DFT-LDA predicts that the (100) surface of InAl₂NP₂ [Imm2, no. 44] (9.4 Å thick film) (remark: doubtful: it includes the strain energy of another functional's geometry) has a surface energy per unit area of 1.06 J/m2.

DFT (r2SCAN) gives the (001) surface of Ir5Rh4 [I4/mmm] (7.6 Å film) a D(E) averaged from about 0.2 eV below to about 0.2 eV above EF of 1.535 states/eV per atom.

hybrid DFT (HSE06) gives a neutral N self-interstitial in Sc₅In₃N₈ [Fmm2, no. 42] (calculated in a cell of 48 atoms) a maximum host-atom displacement of 0.697 Å.

DFT (r2SCAN) gives FePd₄Co₂Pt₂ [C2/m, no. 12] a D(E) averaged from about 0.4 eV below to about 0.4 eV above EF of 0.731 states/eV per atom, a spin polarization around the Fermi energy of -55.07 % and a highest spin magnetic moment among all atomic sites of 3.362 μB.

LAK gives In substituting for Mg in Li2Mg2BiAs [P-4m2] (1 in 8) (remark: doubtful: it includes the strain energy of another functional's geometry) a ΔE_sub of 1.33 eV.

DFT (r2SCAN) predicts that the (112̄0) surface of BaIrNiCu [R3m, no. 160] (4.2 Å thick film) (remark: doubtful: it includes the strain energy of another functional's geometry) has a surface energy per unit area of 1.35 J/m2.

vdW-DF2 predicts that the (11-20) surface of Cd2HgO3 [R-3m] (6.8 Å film) has an ionization potential (IP) of 5.17 eV.

DFT (r2SCAN) predicts that an As substitutional on P (3-fold site) in Ba₃Cu₄P₄ [P3̄m1, no. 164] (1 out of 12) has a ΔE_sub of 0.01 eV.

rVV10 predicts that the (001) surface of Ta₄SiSe₈ [F4̄3m, no. 216] (15.5 Å thick film) has a computed electronic band gap of 0.00 eV.

optPBE-vdW predicts that an Ag substitutional on Ni in Zr₂PdNiCu₂In₂ [P4̄m2, no. 115] (1 out of 4) (remark: doubtful: it includes the strain energy of another functional's geometry) has a ΔE_sub of 0.66 eV.

r2SCAN+SOC predicts that a neutral In vacancy in ZrAg₂In [Fm3̄m, no. 225] (32-atom supercell, elemental reference states) (remark: doubtful) has an E_f of 1.75 eV.

DFT (PBEsol) gives HfV₃ [Fm3̄m, no. 225] (remark: doubtful: the cell and its end members may not have kept one structure) a mixing enthalpy (reference states: V and Hf, both in space group Im3̄m) of 141.9 meV atom⁻¹.